We ran r²SCAN-L on CaPdO3 (#194) and found that its calculated band gap is 1.29 eV.